DFT results

r²SCAN+rVV10//rev-vdW-DF2 run on TaCl adsorbed on the Si-terminated TaSi₂(101̄2) surface precovered with 15.7 Si atoms/nm², 1.53 nm² cell (remark: the same calculation in rev-vdW-DF2 missed its lab check on clean surfaces; an adsorbed state may be short-lived; the layer has a lower arrangement that the search missed; the layer is metastable) finished: energy of formation from Ta(s), HCl(g) and H₂(g) = -2.57 eV
RPBE//rev-vdW-DF2 run on CH₃C(CH)O adsorbed on the Pt(111) surface (remark: the same calculation in rev-vdW-DF2 missed its lab check) finished: formation energy relative to CH₄(g), H₂O(g) and H₂(g) = 3.98 eV
rev-vdW-DF2 run on cyclo[C(CH₂CH₃)(O)CHCCHCH] surface species on iridium (100) (remark: this method missed its lab check) finished: formation energy relative to CH₄(g), H₂O(g) and H₂(g) = 5.84 eV
rev-vdW-DF2 run on adsorbed atomic Mo on Si-terminated Mo₃Si(110) precovered with 5.9 × 10¹⁴ F atoms/cm², 1.35 nm² cell (remark: this method missed its lab check on clean surfaces) finished: E_f vs. bulk Mo = 1.33 eV, coverage-induced change in adsorption energy from the clean surface (positive if weaker) = 0.14 eV
HSE06 run on V_As near the In₀.₅Al₀.₅As/In₀.₅Ga₀.₅As(001) interface, with the In₀.₅Al₀.₅As pseudomorphic, 8.1 Å into the In0.5Al0.5As from interface 2, at a site bonded to 2 Al + 2 In, Fermi level at the VBM of In0.5Ga0.5As, against grey As (remark: one site in one model; includes a wider rearrangement of the stack; not checked against measurements) finished: formation energy (q = -2) = 5.40 eV
r2SCAN run on near-interface O interstitial in the o-HfO₂(100)/a-SiO₂ stack, 4.8 Å into the amorphous SiO2 from interface 1, bonded to 2 Si at charge 0, bonded to 2 Si at charge -2, Fermi level at the VBM of orthorhombic HfO2, against O2 molecules (remark: one site in one model; the defect moves or rebonds away from this site; not checked against measurements) finished: formation energy (q = 0) = 1.80 eV
RPBE//rev-vdW-DF2 run on HCO* on Cl-precovered Rh(211), 5.6 Cl nm⁻², 1.07 nm² cell (remark: the same calculation in rev-vdW-DF2 missed its lab check on clean surfaces) finished: formation energy relative to CH₄(g), H₂O(g) and H₂(g) = 2.34 eV, coverage-induced change in adsorption energy from the clean surface (positive if weaker) = 0.45 eV
RPBE//rev-vdW-DF2 run on Ru(PF₃)/RuAl(110) with mixed Al/Ru termination (remark: the same calculation in rev-vdW-DF2 missed its lab check) finished: E_form using solid Ru and HF, PH₃ and H₂ gases as references = -0.64 eV
optB88-vdW//rev-vdW-DF2 run on CH₂ adsorbed on the Si-terminated NiSi₂(111) surface precovered with 15.6 Si atoms/nm², 1.15 nm² cell (remark: the same calculation in rev-vdW-DF2 missed its lab check on clean surfaces; the surface itself rearranges; an adsorbed state may be short-lived) finished: reaction energy of formation from gaseous CH₄ and gaseous H₂ = 0.88 eV, coverage-induced change in adsorption energy from the clean surface (positive if weaker) = -0.17 eV
HISS run on interstitial O near the interface of amorphous HfO2 on amorphous In2O3, 3.0 Å into the amorphous HfO2 from interface 2, bonded to 3 Hf + 1 O at charge 0, bonded to 3 Hf at charge -2, Fermi level at the VBM of amorphous In2O3, against O2 molecules (remark: one site in one model; not checked against measurements) finished: formation energy (q = 0) = 0.57 eV, formation energy (q = -1) = 3.33 eV, formation energy (q = -2) = 5.00 eV
rev-vdW-DF2 run on H adatom on the Mo(321) surface with an initial (CH₃)₃CN areal density of 3.0 nm⁻², 1.67 nm² cell (remark: this method missed its lab check on clean surfaces; the layer has a lower arrangement that the search missed; the search may have missed a lower arrangement of the layer) finished: ΔE_form, H₂(g) reference = -0.86 eV
HSE06 run on Si vacancy (V_Si) near the SiO₂/4H-SiC(112̄0) interface, 0.7 Å into the 4H-SiC from interface 1, at a site bonded to 3 C + 1 O, Fermi level at the VBM of 4H-SiC, against Si (remark: one site in one model; not checked against measurements) finished: formation energy (q = -2) = 11.75 eV, formation energy (q = -3) = 14.80 eV
HISS run on H_i in a-In-Al-O (In:Al = 2:1), mean over sites, Fermi level at the conduction band minimum, against ½H2 (remark: a learned potential made the glass; not checked against measurements) finished: defect formation energy, q = +1 = -0.30 eV, defect formation energy for q = -1, with only the hydride counted at q = -1 = 0.58 eV
HSE06 run on H_i in a-In-La-O (In:La = 5:1), mean over 4 sites with 2 In + 1 La around the site, Fermi level at the conduction band minimum, against ½H2 (remark: a learned potential made the glass; not checked against measurements) finished: defect formation energy for q = -1, with only the hydride counted at q = -1 = 1.23 eV
HSE06 run on an O vacancy near the interface of SiO2 on relaxed Si0.25Ge0.75(001), 5.6 Å into the amorphous SiO2 from interface 2, at a site bonded to 2 Si, Fermi level at the VBM of Si0.25Ge0.75, against O2 molecules (remark: one site in one model; not checked against measurements) finished: formation energy (q = 0) = 5.53 eV
optB88-vdW//rev-vdW-DF2 run on cyclo-[C(CH₂CH₃)CH₂CH₂CHCH] on Al-terminated NiAl(100) (remark: the same calculation in rev-vdW-DF2 missed its lab check) finished: reaction energy of formation from gaseous CH₄ and gaseous H₂ = 4.22 eV